TiNbMoAl₂ [P1̄], +2% uniaxial strain along [001] | r²SCAN | maximum first-shell bond length around aluminum: 3.235 Å | ⟨ε⊥⟩: -0.680 %
AlNbO₄ [P2₁2₁2], +1% biaxial strain in the (100) plane | PBEsol | maximum first-shell bond length around aluminum: 1.995 Å | (100) out-of-plane strain: -1.035 %
CoAl₂SO₈ [Cmmm], +0.8% biaxial strain in the (001) plane | HSE06 | maximum first-shell bond length around aluminum: 2.032 Å | (001) out-of-plane strain: -0.326 %
GaAl₂P₃ [Cc], +1% uniaxial strain along [100] | HSE06 | maximum first-shell bond length around aluminum: 2.377 Å | ⟨ε⊥⟩: -0.254 %
GaAl3As2P2 [Pm], -3% uniaxial strain along [010] | r²SCAN | maximum first-shell bond length around aluminum: 2.451 Å | ⟨ε⊥⟩: 0.695 %
ordered AlAs₀.₈Sb₀.₂ [Imm2] | HSE06 | maximum first-shell bond length around aluminum: 2.642 Å
InAlSe₃ [Cmc2₁], -1.5% biaxial strain in the (010) plane | HSE06+D3 | maximum first-shell bond length around aluminum: 2.417 Å | (010) out-of-plane strain: 1.373 %
WTa₂Al₈ [C2/m], -3% uniaxial strain along [001] | r²SCAN | maximum first-shell bond length around aluminum: 2.916 Å | ⟨ε⊥⟩: 0.925 %
In₄AlN₃As₂ [Cm], -2% uniaxial strain along [010] | r²SCAN | maximum first-shell bond length around aluminum: 2.018 Å | ⟨ε⊥⟩: 0.719 %
Ti₂CuAl [Pmmm], +1.5% biaxial strain in the (001) plane | r²SCAN | maximum first-shell bond length around aluminum: 2.913 Å | (001) out-of-plane strain: -1.059 %
Ba₃Sr₃Ir₃Al₂Ga [Cm], -0.8% uniaxial strain along [010] | r²SCAN | maximum first-shell bond length around aluminum: 2.487 Å | ⟨ε⊥⟩: 0.249 %
Sr₂NiAuAl₄ [Amm2], -3% biaxial strain in the (001) plane | r²SCAN | maximum first-shell bond length around aluminum: 2.954 Å | (001) out-of-plane strain: 2.150 %
TiTaPt₂AlCu₃ [Pmm2], -1% biaxial strain in the (001) plane | r²SCAN | maximum first-shell bond length around aluminum: 2.812 Å | (001) out-of-plane strain: 1.548 %
Cr₄Al₁₁ [P1̄] | PBEsol | maximum first-shell bond length around aluminum: 3.221 Å
CoPtNi₃Al₃ [Amm2], +1.5% biaxial strain in the (010) plane | r²SCAN | maximum first-shell bond length around aluminum: 2.826 Å | (010) out-of-plane strain: -1.025 %
In₃AlSbP₂As [Ima2], +1% biaxial strain in the (001) plane | HSE06 | maximum first-shell bond length around aluminum: 2.640 Å | (001) out-of-plane strain: -1.044 %
Ti4Mn2Rh4Au2Al3Ga [Fmm2], -3% uniaxial strain along [010] | r²SCAN | maximum first-shell bond length around aluminum: 3.442 Å | ⟨ε⊥⟩: 1.122 %
TiNbW₂Al₁₂ [Pmmm], +0.5% uniaxial strain along [100] | r²SCAN | maximum first-shell bond length around aluminum: 2.865 Å | ⟨ε⊥⟩: -0.144 %
NiPtCuAl3 [Pmm2], at 5 GPa | r²SCAN | maximum first-shell bond length around aluminum: 2.930 Å | ΔV/V: -3.649 %
TiNiAl₆ [C2], -0.8% uniaxial strain along [100] | r²SCAN | maximum first-shell bond length around aluminum: 2.858 Å | ⟨ε⊥⟩: 0.203 %
MnAlB [C2/m], +1.2% biaxial strain in the (001) plane | r²SCAN | maximum first-shell bond length around aluminum: 2.170 Å | (001) out-of-plane strain: -0.957 %
AlBiO₃ [C2/m], +2% biaxial strain in the (001) plane | r²SCAN | maximum first-shell bond length around aluminum: 2.010 Å | (001) out-of-plane strain: -1.776 %
CePd2Al3In5 [Cm], -1.5% biaxial strain in the (100) plane | PBEsol | maximum first-shell bond length around aluminum: 3.001 Å | (100) out-of-plane strain: 1.782 %
GaAl₄AsSb₄ [Imm2], at 2 GPa | r²SCAN | maximum first-shell bond length around aluminum: 2.651 Å | ΔV/V: -3.166 %
TiAl₂ [Cmmm], +2.25% biaxial strain in the (100) plane | r²SCAN | maximum first-shell bond length around aluminum: 2.951 Å | (100) out-of-plane strain: -1.447 %
Ag2Al [Pmmn], -0.5% biaxial strain in the (001) plane | r²SCAN | maximum first-shell bond length around aluminum: 2.953 Å | (001) out-of-plane strain: 0.503 %
GaAl5As6 [Pmm2], +2.4% biaxial strain in the (001) plane | PBEsol | maximum first-shell bond length around aluminum: 2.482 Å | (001) out-of-plane strain: -2.472 %
FeAlSi₂ [Cmcm] | r²SCAN | maximum first-shell bond length around aluminum: 2.859 Å
Ga4AlAs3Sb2 [Imm2] | HSE06 | maximum first-shell bond length around aluminum: 2.485 Å
Cu₂InAlS₂Se₂ [P1], at 1.5 GPa | HSE06 | maximum first-shell bond length around aluminum: 2.391 Å | ΔV/V: -1.677 %
IrRh₅Al₈ [P2/m], +0.75% biaxial strain in the (001) plane | r²SCAN | maximum first-shell bond length around aluminum: 3.112 Å | (001) out-of-plane strain: -0.616 %
YAlO3 [Pnma], -0.5% biaxial strain in the (001) plane | HSE06 | maximum first-shell bond length around aluminum: 1.917 Å | (001) out-of-plane strain: 0.381 %